{"compound": "BaAgCu₃Se₃", "space_group": "Cmcm", "system": "element: Cu", "method": "PBEsol, harmonic", "single-axis r.m.s. vibration amplitude of copper at 298 K calculated with the PBEsol functional [angstrom]": 0.148}